First-principles data

Crystal & Symmetry & Case & Method & Result & measured \\
\hline
Mg3Si2GeN3P3 & P31m & - & DFT-PBEsol & low-frequency dielectric constant 10.6 & - \\
WSeS & #12 & sheet, 3 ML & PBE+D3(BJ) & VBM depth below vacuum 4.93 eV & - \\
ε-MoO$_{3}$ & - & F at the O position (site 2 of 3), substitution level 1/24 & r²SCAN+rVV10 & substitution energy -0.55 eV & - \\
WVO$_{4}$ & #65 & (010) slab, t$_{film}$ = 13.7 Å & DFT-PBE & surface energy γ 0.70 J/m2 & - \\
In$_{8}$PAs$_{7}$ & #121 & neutral P-on-As antisite defect (site 2 of 3), 32-atom host supercell, chemical potentials taken from the elemental phases & DFT-PBEsol & E$_{f}$ 0.02 eV & - \\
In$_{3}$Ga$_{2}$P$_{3}$As$_{2}$ & #8 & - & DFT-PBE & lattice parameter a 7.170 Å; b lattice parameter 4.171 Å; unit-cell parameter c 17.18 Å; D$_{calc}$ 4.742 g/cm^3; mean nearest-neighbour distance 2.511 Å; average distance d$_{avg}$ from As to the 4 nearest atoms 2.573 Å & - \\
B1 MgS & - & (110) slab, t$_{film}$ = 11.0 Å & PW91 & EA 3.33 eV & - \\
CdS & #194 & - & HSEsol & calculated band-gap energy 1.39 eV & CdS (P63mc): band gap 2.4 eV (bulk) \\